Calculated properties

## Si impurity at the bcc W Σ7 (321)[-111] symmetric tilt GB, W substitutional site, 2.1 Å off the boundary plane, 1 solute/0.94 nm²
r2SCAN results
remark: this method missed its lab check
segregation energy ΔE_seg from a bulk W substitutional site (negative if bound): -0.42 eV

## P at the coincidence interface of W(001) with TiN(001), substituting on the most compressed W site, one solute atom per 0.80 nm², matched at 8:9 surface cells, rotated by 45°, TiN strained by -0.2% and -0.2%
r2SCAN results
remark: not checked against measurements; an idealized interface, with no sites tried inside the TiN
segregation energy ΔE_seg from a bulk W substitutional site (negative if bound): -2.92 eV